DFT results

According to PBEsol, CsRbAuF6 (Cm) (+3% biaxial strain in the (010) plane, other dimensions held) has a lowest optical-branch frequency at the BZ center (negative for an imaginary mode) of 46.81 1/cm.
According to PET-OMat-S (machine-learned potential), CsAgBr2 (R-3m) has a lowest optical-branch frequency at the BZ center (negative for an imaginary mode) of 36.07 1/cm.
According to PBEsol, Li3Cl2At (Imm2) (-1.2% biaxial strain in the (001) plane) has a lowest optical-branch frequency at the BZ center (negative for an imaginary mode) of 53.13 1/cm, an average high-frequency dielectric constant of 3.144 and a static refractive index n(0) averaged over directions of 1.773.
At the SevenNet-l3i5 (machine-learned potential) level, Ba2CaRuS6 (I4/m) shows a lowest optical-branch frequency at the BZ center (negative for an imaginary mode) of -91.14 1/cm.